Within HSE06, a vacancy of Si next to interstitial Li in α-quartz SiO2 (P3221) (charge -2, spin 1/2, about C1 symmetry, nucleus: O with 2 Si at 1.61 to 1.64 Å, 2.62 Å from the atom with the most spin) (remark: HSE06, which gave the structure, may spread the hole too far) is found to have a ¹⁷O HFC principal value Aii (lowest in magnitude) of -9.39 MHz, a ¹⁷O A-tensor eigenvalue of intermediate magnitude of -9.62 MHz, an oxygen-17 hyperfine interaction tensor eigenvalue farthest from zero of -16.8 MHz and a core spin-polarisation contribution to A_iso(¹⁷O) of 1.58 MHz.
Within HSE06, an O monovacancy (V_O) in monoclinic zirconia (charge +1, spin 1/2, on the O site with 3 Zr at a mean 2.09 Å, about C1 symmetry, nucleus: O with 3 Zr at 2.06 to 2.12 Å, 3.63 Å from the atom with the most spin) is found to have a ¹⁷O HFC principal value Aii (lowest in magnitude) of -5.27 MHz, a ¹⁷O A-tensor eigenvalue of intermediate magnitude of -5.39 MHz, an oxygen-17 hyperfine interaction tensor eigenvalue farthest from zero of -13.6 MHz and a core spin-polarisation contribution to A_iso(¹⁷O) of 1.97 MHz.
Within HSE06, a defect pair of an O monovacancy and a Ti dopant on a Hf site (V_O–Ti_Hf) in baddeleyite-type hafnium oxide (charge +1, spin 1/2, on the O site with 3 Hf at a mean 2.08 Å, about C1 symmetry, nucleus: O with 1 Ti at 2.02 Å and 3 Hf at 2.14 to 2.23 Å, 2.02 Å from the atom with the most spin) is found to have a ¹⁷O HFC principal value Aii (lowest in magnitude) of 1.83 MHz, a ¹⁷O A-tensor eigenvalue of intermediate magnitude of 2.28 MHz, an oxygen-17 hyperfine interaction tensor eigenvalue farthest from zero of -6.61 MHz and a core spin-polarisation contribution to A_iso(¹⁷O) of 0.75 MHz.
A Ti dopant on a Hf site (Ti_Hf) in monoclinic HfZrO4 (HZO) (Pc) (polar orthorhombic phase, Hf and Zr in alternate (001) planes, charge -2, spin 1, about C1 symmetry, nucleus: O with 2 Zr at 2.09 to 2.21 Å, 1 Hf at 2.13 Å and 1 Ti at 2.26 Å, 2.26 Å from the atom with the most spin) was studied in HSE06, where its ¹⁷O HFC principal value Aii (lowest in magnitude) equals -0.81 MHz, its ¹⁷O A-tensor eigenvalue of intermediate magnitude equals 0.92 MHz, its oxygen-17 hyperfine interaction tensor eigenvalue farthest from zero equals 2.36 MHz and its core spin-polarisation contribution to A_iso(¹⁷O) equals 0.49 MHz.
A P dopant on an O site (P_O) in α-alumina (R-3c) (charge 0, spin 1/2, about C2 symmetry, nucleus: O with 4 Al at 1.86 to 2.03 Å, 2.73 Å from the atom with the most spin, mean of 2 alike) was studied in HSE06, where its ¹⁷O HFC principal value Aii (lowest in magnitude) equals -5.15 MHz, its ¹⁷O A-tensor eigenvalue of intermediate magnitude equals -5.35 MHz, its oxygen-17 hyperfine interaction tensor eigenvalue farthest from zero equals -16.8 MHz and its core spin-polarisation contribution to A_iso(¹⁷O) equals 2.81 MHz.
An As dopant on an O site (As_O) in β-gallium oxide (charge +2, spin 1/2, on the O site with 3 Ga at a mean 1.91 Å, about C1 symmetry, nucleus: O with 3 Ga at 1.84 to 1.98 Å, 2.96 Å from the atom with the most spin) was studied in HSE06 (remark: this charge is never the stable one), where its ¹⁷O HFC principal value Aii (lowest in magnitude) equals -29.4 MHz, its ¹⁷O A-tensor eigenvalue of intermediate magnitude equals -29.4 MHz, its oxygen-17 hyperfine interaction tensor eigenvalue farthest from zero equals -59.3 MHz and its core spin-polarisation contribution to A_iso(¹⁷O) equals 7.80 MHz.
A P dopant on an O site (P_O) in B1 magnesium oxide (charge +1, spin 1, about D3d symmetry, nucleus: O with 6 Mg at 2.08 to 2.10 Å, 5.95 Å from the atom with the most spin, mean of 6 alike) was studied in HSE06, where its ¹⁷O HFC principal value Aii (lowest in magnitude) equals -0.06 MHz, its ¹⁷O A-tensor eigenvalue of intermediate magnitude equals -0.09 MHz, its oxygen-17 hyperfine interaction tensor eigenvalue farthest from zero equals -1.00 MHz and its core spin-polarisation contribution to A_iso(¹⁷O) equals 0.21 MHz.
Within HSE06, a defect pair of a Zn monovacancy and a Mg dopant on a Zn site (V_Zn–Mg_Zn) in wurtzite zinc oxide (charge -1, spin 1/2, about Cs symmetry, nucleus: O with 3 Zn at 2.00 to 2.01 Å, with the most spin) is found to have a ¹⁷O HFC principal value Aii (lowest in magnitude) of 69.4 MHz, a ¹⁷O A-tensor eigenvalue of intermediate magnitude of 69.5 MHz, an oxygen-17 hyperfine interaction tensor eigenvalue farthest from zero of -306 MHz and a core spin-polarisation contribution to A_iso(¹⁷O) of 108 MHz.
An Ir dopant on a Ga site (Ir_Ga) in monoclinic InGaZnO4 (IGZO) (P2/m) (Ga and Zn ordered in rows, charge +1, spin 1/2, about Cs symmetry, nucleus: O with 1 Ir at 1.89 Å, 2 Zn at 2.05 to 2.07 Å and 1 Ga at 2.23 Å, 1.89 Å from the atom with the most spin) was studied in HSE06, where its ¹⁷O HFC principal value Aii (lowest in magnitude) equals 6.16 MHz, its ¹⁷O A-tensor eigenvalue of intermediate magnitude equals 13.9 MHz, its oxygen-17 hyperfine interaction tensor eigenvalue farthest from zero equals -53.9 MHz and its core spin-polarisation contribution to A_iso(¹⁷O) equals 15.2 MHz.
Within HSE06, a defect pair of interstitial H and a Ge monovacancy (H_i–V_Ge) in tetragonal germanium dioxide (charge -2, spin 1/2, about Cs symmetry, nucleus: O with 3 Ge at 1.87 to 1.91 Å, 2.66 Å from the atom with the most spin, mean of 2 alike) is found to have a ¹⁷O HFC principal value Aii (lowest in magnitude) of -0.14 MHz, a ¹⁷O A-tensor eigenvalue of intermediate magnitude of -0.41 MHz, an oxygen-17 hyperfine interaction tensor eigenvalue farthest from zero of -11.6 MHz and a core spin-polarisation contribution to A_iso(¹⁷O) of 2.72 MHz.
Within HSE06, a Ge dopant on a Si site (Ge_Si) in sinoite (disilicon dinitride oxide) (charge -1, spin 1/2, about C1 symmetry, nucleus: O with 1 Si at 1.61 Å and 1 Ge at 1.89 Å, 1.89 Å from the atom with the most spin) (remark: this charge is never the stable one) is found to have a ¹⁷O HFC principal value Aii (lowest in magnitude) of -125 MHz, a ¹⁷O A-tensor eigenvalue of intermediate magnitude of -127 MHz, an oxygen-17 hyperfine interaction tensor eigenvalue farthest from zero of -214 MHz and a core spin-polarisation contribution to A_iso(¹⁷O) of 22.3 MHz.
Within HSE06, an O monovacancy (V_O) in hexagonal lanthanum oxide (charge +1, spin 1/2, on the O site with 6 La at a mean 2.73 Å, about D3d symmetry, nucleus: O with 4 La at 2.37 to 2.40 Å, 2.4 Å from the atom with the most spin, mean of 6 alike) is found to have a ¹⁷O HFC principal value Aii (lowest in magnitude) of -0.80 MHz, a ¹⁷O A-tensor eigenvalue of intermediate magnitude of -1.01 MHz, an oxygen-17 hyperfine interaction tensor eigenvalue farthest from zero of -1.73 MHz and a core spin-polarisation contribution to A_iso(¹⁷O) of 0.19 MHz.
An Al dopant on a Ti site (Al_Ti) in rutile (titanium dioxide) (charge +1, spin 1, about Cs symmetry, nucleus: O with 3 Ti at 1.95 to 1.96 Å, 2.73 Å from the atom with the most spin, mean of 4 alike) was studied in HSE06, where its ¹⁷O HFC principal value Aii (lowest in magnitude) equals 0.18 MHz, its ¹⁷O A-tensor eigenvalue of intermediate magnitude equals 0.24 MHz, its oxygen-17 hyperfine interaction tensor eigenvalue farthest from zero equals -5.32 MHz and its core spin-polarisation contribution to A_iso(¹⁷O) equals 1.44 MHz.
An Al dopant on a Si site (Al_Si) in tetragonal HfSiO4 (hafnium silicate) (I41/amd) (charge +1, spin 1, about C2 symmetry, nucleus: O with 1 Si at 1.63 Å and 2 Hf at 2.11 to 2.32 Å, 2.79 Å from the atom with the most spin, mean of 2 alike) was studied in HSE06 (remark: a lower, rearranged state exists), where its ¹⁷O HFC principal value Aii (lowest in magnitude) equals 0.47 MHz, its ¹⁷O A-tensor eigenvalue of intermediate magnitude equals 0.61 MHz, its oxygen-17 hyperfine interaction tensor eigenvalue farthest from zero equals -8.83 MHz and its core spin-polarisation contribution to A_iso(¹⁷O) equals 2.49 MHz.